Computed values

## BaTaO3 (space group Pm-3m, No. 221), (310) surface plane
r2SCAN results
surface energy σ: 1.25 J/m^2

## Ba3ScTe2S3 (space group P6_3/mcm, No. 193), (10-11) surface plane
r2SCAN+rVV10 results
surface energy σ: 0.66 J/m^2

## NaTh3As4 (space group R-3m, No. 166), (0001) surface plane, another cut
r2SCAN results
surface energy σ: 0.66 J/m^2

## Ce(NH2)N (space group P-1), (10-1) surface
r2SCAN+rVV10 results
surface energy σ: 0.70 J/m^2

## BaPtP (space group P-6m2, No. 187), (10-11) surface plane
r2SCAN results
surface energy σ: 0.65 J/m^2

## LaMg2Pd (space group Cmcm, No. 63), (001) surface plane
r2SCAN+rVV10 results
surface energy σ: 1.09 J/m^2

## RaSrNi2Si2 (space group Pcca, No. 54), (010) surface plane, no spin
r2SCAN results
surface energy σ: 0.43 J/m^2

## Pd2ZrAl (space group P6_3/mmc, No. 194), (0001) surface plane
r2SCAN results
surface energy σ: 1.70 J/m^2

## LuRh3B (space group Pm-3m, No. 221), (100) surface plane
PBE results
surface energy σ: 2.06 J/m^2

## NiAs-type nickel selenide, (11-20) surface plane
r2SCAN results
surface energy σ: 0.72 J/m^2

## InCl (space group P4/nmm), (001) surface
r2SCAN+rVV10 results
surface energy σ: 0.14 J/m^2

## yttrium orthoaluminate (space group Imma, No. 74), (121) surface plane
r2SCAN results
surface energy σ: 1.50 J/m^2

## AlB2-type zirconium diboride (space group P6/mmm, No. 191), (10-11) surface plane
PBE results
surface energy σ: 2.86 J/m^2

## VCr (space group P4/nmm, No. 129), (102) surface plane, no spin
PBE results
surface energy σ: 2.88 J/m^2

## Yb2RuH6 (space group Fm-3m, No. 225), (331) surface plane
r2SCAN+rVV10 results
surface energy σ: 1.09 J/m^2

## Rb2Sn2O3 (space group R-3m, No. 166), (01-15) surface plane
vdW-DF-cx results
surface energy σ: 0.50 J/m^2

## marcasite-type osmium diphosphide, (010) surface plane
r2SCAN results
surface energy σ: 2.01 J/m^2

## Cs2W3P3 (space group P-6m2, No. 187), (11-20) surface plane
PBE results
surface energy σ: 0.35 J/m^2

## YAlSi (space group Cmcm, No. 63), (130) surface plane
r2SCAN results
surface energy σ: 1.10 J/m^2

## Po (space group Pm-3m), (10-14) surface
r2SCAN+rVV10 results
surface energy σ: 0.33 J/m^2

## LiYPd2 (space group Fm-3m, No. 225), (211) surface plane
r2SCAN results
surface energy σ: 1.18 J/m^2

## LuIrPo (space group F-43m, No. 216), (110) surface plane
r2SCAN+rVV10 results
surface energy σ: 1.19 J/m^2

## Cu3Au-type Pt3Zn, (221) surface plane
PBE results
surface energy σ: 1.54 J/m^2

## Nd4Ti3O12 (space group R-3), (01-12) surface
r2SCAN results
surface energy σ: 1.28 J/m^2

## CsTa3Se6 (space group P-31m, No. 162), (0001) surface plane, another cut
PBE results
remark: perhaps lowered by a distortion
surface energy σ: 0.25 J/m^2

## Hf4CS (space group P63/mmc), (10-10) surface
r2SCAN results
surface energy σ: 2.16 J/m^2

## cesium stannate (space group Cmcm, No. 63), (100) surface plane
r2SCAN results
surface energy σ: 0.33 J/m^2

## barium imide (space group Ibam, No. 72), (100) surface plane
r2SCAN+rVV10 results
surface energy σ: 0.32 J/m^2

## Hf2Ga3 (space group Fdd2), (100) surface
r2SCAN results
surface energy σ: 1.66 J/m^2

## BaAu (space group Pnma, No. 62), (110) surface plane
PBE results
surface energy σ: 0.45 J/m^2

## indium arsenide, (110) surface plane
r2SCAN+rVV10 results
surface energy σ: 0.69 J/m^2
experiment: surface energy 0.43 J/m² (single crystal, (110) face, indentation)

## palladium diarsenide (space group Pa-3, No. 205), (100) surface plane
r2SCAN results
surface energy σ: 0.88 J/m^2